According to PBEsol, AlLaGeH (P4/nmm, #129) has a magnetization M of 0.00 μB/atom. At the r²SCAN+rVV10 level, NbInCs$_{2}$S$_{4}$ (I$\bar{4}$2m, #121) shows a magnetization M of 0.00 μB/atom. At the r²SCAN+rVV10 level, LiTe$_{3}$ (Im$\bar{3}$m, #229) shows a magnetization M of 0.00 μB/atom. According to r2SCAN, Na6BiTeF (I4mm) has a magnetization M of 0.00 μB/atom. According to r²SCAN+rVV10, LaOBr$_{3}$ (Cmc2$_{1}$, #36) has a magnetization M of 0.00 μB/atom. According to r²SCAN+rVV10, Sc$_{4}$NCl$_{6}$ (Pbam, #55) has a magnetization M of 0.00 μB/atom. At the r2SCAN level, yttrium metaborate (YB$_{3}$O$_{6}$) (Ibam, #72) shows a magnetization M of 0.00 μB/atom. According to r2SCAN, InSCl (Pmmn, #59) has a magnetization M of 0.00 μB/atom. At the HSE06 level, GeSeS (I212121) shows a magnetization M of 0.00 μB/atom. According to HSE06, Be$_{4}$ZnS$_{5}$ (Imm2, #44) has a magnetization M of 0.00 μB/atom. At the r2SCAN level, rubidium auride (RbAu) (P4$_{2}$/nmc, #137) shows a magnetization M of 0.00 μB/atom. According to PBEsol, RuTi$_{2}$MgH$_{4}$ (P4/mmm, #123) has a magnetization M of 0.00 μB/atom. At the r2SCAN level, BeLi$_{2}$Si$_{2}$ (I4$_{1}$/amd, #141) shows a magnetization M of 0.00 μB/atom. According to r2SCAN, SrAlGeH (P3m1) has a magnetization M of 0.00 μB/atom. According to r²SCAN+rVV10, NaLiZnTe2 (I-4m2) has a magnetization M of 0.00 μB/atom. At the r2SCAN level, Au$_{3}$Y$_{3}$Sb$_{4}$ (I$\bar{4}$3d, #220) shows a magnetization M of 0.00 μB/atom. At the r²SCAN+rVV10 level, Cs2SnGeBr6 (R3m) shows a magnetization M of 0.00 μB/atom. According to r²SCAN+rVV10, KLaSiSe4 (P21) has a magnetization M of 0.00 μB/atom. At the r²SCAN+rVV10 level, cesium tantalate (CsTaO$_{3}$) (R3m, #160) shows a magnetization M of 0.00 μB/atom. According to r2SCAN, CuMgF5 (C2/c) has a magnetization M of 0.00 μB/atom. According to r2SCAN, Ba$_{5}$O$_{4}$Te (Immm, #71) has a magnetization M of 0.00 μB/atom. At the PBE level, Hf$_{2}$RbSbS$_{3}$ (Pm, #6) shows a magnetization M of 0.00 μB/atom. At the r2SCAN level, AuBa$_{2}$O$_{3}$ (C2/m, #12) shows a magnetization M of 0.00 μB/atom. According to r2SCAN, Y3GaC (Pm-3m) has a magnetization M of 0.00 μB/atom. According to r2SCAN, HfMn2B4 (Immm) has a magnetization M of 0.69 μB/atom. According to r²SCAN+D4, cadmium chloride (CdCl$_{2}$) (R$\bar{3}$m, #166) has a magnetization M of 0.00 μB/atom. According to r²SCAN+rVV10, Ca4NiN3 (Amm2) has a magnetization M of 0.00 μB/atom. According to PBEsol, Cd$_{8}$Si$_{25}$C$_{25}$ (P3m1, #156) has a magnetization M of 0.00 μB/atom. According to rev-vdW-DF2, Y2PI2 (P-3m1) has a magnetization M of 0.00 μB/atom. At the r²SCAN+rVV10 level, Bi$_{2}$SrNa$_{4}$ (R$\bar{3}$m, #166) shows a magnetization M of 0.00 μB/atom. At the r2SCAN level, RhZn$_{2}$CuO$_{4}$ (R$\bar{3}$m, #166) shows a magnetization M of 0.00 μB/atom. At the r²SCAN+rVV10 level, CdZnSi2As4 (I-42m) shows a magnetization M of 0.00 μB/atom.